Calculated properties

CH₂C(O)CHCHCH* + O* → CH₂C(O)CHCCH* + OH* step on the (110) surface of Mo by harmonic transition-state theory on optB88-vdW//rev-vdW-DF2 (remark: the same calculation in rev-vdW-DF2 missed its lab check on barriers) -> log10 of the forward rate constant in s⁻¹ (200 °C, per site at unit coverages) -3.6, log10 of the forward rate constant in s⁻¹ (300 °C, per site at unit coverages) -0.6, log10 of the forward rate constant in s⁻¹ (400 °C, per site at unit coverages) 1.5, log10 of the backward rate constant in s⁻¹ (300 °C, per site at unit coverages) 5.2